Computed values

GdPdBi (No. 216); r2SCAN+rVV10, corrected for spin-orbit coupling; E_form: -0.99 eV atom⁻¹
CsCl-type TmCd; PBE0; bulk modulus B: 64 GPa